DFT results

With HSE06-D3(BJ)//r2SCAN+rVV10, we obtain for the reaction N-H* + RuCp2 → N-Ru(C5H5)* + CpH (RuCp2 = bis(cyclopentadienyl)ruthenium) on Si$_{3}$N$_{4}$ (amorphous, 4.3 F and 4.3 NH per nm² of surface) (1.16 nm² surface unit cell) (remark: not checked against measurements; its edge-sharing tetrahedra may be unusually reactive; one patch of a glass that a learned potential made; the slab has a lower form) an energy change of reaction from isolated reactants to adsorbed products of 0.82 eV, a reaction energy from the separated reactants to the separated products of 2.54 eV and an energy of desorption of the volatile product of 1.71 eV.

Calculations on the reaction O-H* + RuCp2 → O-Ru(C5H5)* + CpH (RuCp2 = bis(cyclopentadienyl)ruthenium) on hydroxylated monoclinic HfO2(-111), with 2.3 terminal OH and 2.3 bridging OH per nm² (1.31 nm² cell) with r2SCAN+rVV10 (remark: this method missed its lab check on barriers; the reference surface relaxed to a lower form) yield an activation barrier relative to the adsorbed state of 1.96 eV and an energy of the transition state with respect to the separated reactants of 1.11 eV.

With r2SCAN+rVV10, we obtain for WF6 adsorbed on a full inhibitor layer of acetylacetone (enol) (bound by Hacac → C5H7O2* + ½ H2; 2.7 per nm²), less one molecule per cell, on bare W(110) surface (1.48 nm² surface unit cell) a shortest adsorbate–surface F–W distance (F of the adsorbate, W of the surface) of 2.05 angstrom, a shortest W(molecule)–W(surface) distance of 2.71 angstrom, a height of the precursor's W relative to the undisturbed layer's topmost non-H atom of -0.8 angstrom and a net molecular charge in the adsorbed state (Bader partitioning) of -1.82 e.

Calculations on tetrakis(dimethylamido)hafnium adsorbed on a full inhibitor layer of butylphosphonic acid (bound by BuPO3H2 → PC4H10O3* + ½ H2; 5.4 per nm²), less one molecule per cell, on bare Co(0001) surface (1.47 nm² surface unit cell) with r2SCAN+rVV10 (remark: not checked against measurements) yield a molecular ΔE$_{ads}$ (negative for binding) of -0.61 eV.